* Zn3(HPO4)(SeO3)2·H2O (#2): DFT-r2SCAN average Bader charge of Zn 1.43 e, average Bader charge of H 0.65 e, average Bader charge of P 3.88 e, average Bader charge of Se 2.08 e, average Bader charge of O -1.30 e
* FeCo3 (Pmma): DFT-r2SCAN formation energy from the elements -0.1 eV atom⁻¹
* BiSn6Ni (#12): DFT-r2SCAN unscreened plasma frequency 3.49 eV, rms band velocity at the Fermi level 5.68 ×10⁵ m/s, bulk resistivity × electron mean free path 24.9 ×10⁻¹⁶ Ω m², minimum plasma frequency 3.36 eV, ωp,max 3.68 eV, product of resistivity and electron mean free path along the most favourable axis 23.1 ×10⁻¹⁶ Ω m²
* Ni4GaP (Pmc21): DFT-HSE06 calculated Eg 0.0 eV
* Au2CaBa2 (#127): DFT-r2SCAN daylight transmission at 10 nm thickness 51 %, hyperbolic spectral bandwidth Δ(ħω) 0.00 eV, mean imaginary dielectric constant ε₂ due to interband transitions at wavelengths of 800 to 2500 nm 35
* DyKSiS4 (#4): DFT-r2SCAN K 3p electron count per atom (filled states) 6.0, centroid of the occupied K 3p PDOS (E_VBM = 0) -12.80 eV, Dy 5d electron count per atom (filled states) 1.7, Si 3p electron count per atom (filled states) 2.2, S 3p electron count per atom (filled states) 4.8, centroid of the occupied S 3p PDOS (E_VBM = 0) -1.81 eV
* ZrNbMn2 (P4/mmm): DFT-r2SCAN CIE 1976 lightness 76, a* (CIELAB colour) 1, b* value 4, CIE 1976 a,b chroma 4
* PuScK2O4 (#10): DFT-r2SCAN b-axis hole effective mass 12 m₀, hole effective mass along [100] 15 m₀